Task: estimate the r2SCAN shifted to the HSE06 gap result for K$_4$HfO$_4$ (space group P$\bar{1}$).
Answer: refractive index in the long-wavelength limit 1.64, high-frequency relative permittivity 2.70, index of refraction n for 589 nm light 1.67, zero-frequency electronic birefringence Δn(0) 0.011, birefringence at 589 nm 0.011 and Abbe's number 40

Q: What does r2SCAN shifted to the HSE06 gap give for KNaSi2O5 (space group P21/c)?
A: The refractive index in the long-wavelength limit is 1.54, the high-frequency relative permittivity is 2.37, the index of refraction n for 589 nm light is 1.55, the zero-frequency electronic birefringence Δn(0) is 0.011, the birefringence at 589 nm is 0.011 and the Abbe's number is 74.